compound & system & method & remark & binding energy relative to the free atom (positive = bound) [eV] \\
\hline
single Fe adatom on clean Ge(100)-p(2×2) with buckled dimers & including any reaction with the surface & DFT (PBEsol) & the same calculation in r2SCAN+rVV10 missed its lab check; may include a change of the surface itself; an atom lies within the surface; it reacts with the surface, and a lower structure may well be missing & 5.27 \\